Within PET-OMat-S (machine-learned potential), CuPt-ordered InGaSb2 (R3m) (+1% uniaxial strain along [11-20]) (remark: without LO-TO splitting) is found to have a highest zone-center phonon of 192 cm-1.
Within PBEsol, RuCoSi2 (P4/mmm) is found to have a density of states within about 0.2 eV of the Fermi level of 0.438 states/eV per atom and a mean Fermi velocity of 4.075 10⁵ m/s.
Within GW (G0W0@PBE), PbGeSSe (Pmc21, #26) (-1.5% (010) biaxial strain, out-of-plane dimension fixed) is found to have a theoretical smallest direct gap of 1.105 eV.
cubic lanthanum cobaltite (Pm-3m, #221) was studied in HSE06 (remark: doubtful), where its largest spin moment on one atom equals 0.007 μB.